DFT results

Compound, Symmetry, System, Theory, γ_surf [J/m²]
Ba2ZnNAs (010), #11, 4.1 Å thick film, DFT-r2SCAN, 0.5
In4AlP2Sb3, Cm, "(010) surface, 6.5 Å film", DFT-PBEsol, 0.5